Calculations on K4CuO4 in I-4, tetragonal with r²SCAN yield a calculated minimum direct band gap of 1.15 eV.
With PBEsol+DMFT at 600 K, paramagnetic, we obtain for Sr2BiFeO6 in R32, rhombohedral (double counting: following, kelvin: 600) a DMFT gap in the paramagnetic phase of 0.0 eV, a largest persistent on-site moment along one axis in the paramagnetic DMFT solution of 4.5 Bohr magnetons and a largest instantaneous local magnetic moment along one axis from DMFT of 4.57 Bohr magnetons.
With r²SCAN, we obtain for ScMnP in P4/nmm, tetragonal a ΔEf of -1.07 eV per atom.
With PBE, we obtain for Cs2AgTaS4 in Fddd, orthorhombic a density of 4.15 g cm⁻³, an energy relative to the most stable decomposition products of 17 meV/atom and a crystal binding energy relative to isolated atoms of 4.13 eV per atom.